Computed values

Formula; System; Functional; r(Co-C), leaving ligand, reactant geometry [Å]; Total WMBO to the leaving ligand; Relaxed force constant of the bond that breaks [N/m]; net charge on the dissociating ligand in the undissociated reactant from Bader analysis [e]; Vertical electronic dissociation energy (unrelaxed fragments) [kJ mol⁻¹]
the gas-phase reaction Co(CO)2(NO)(thf) → Co(CO)(NO)(thf) + CO; thf: tetrahydrofuran; PBE0-D3(BJ); 1.803; 0.76; 230; -0.21; 170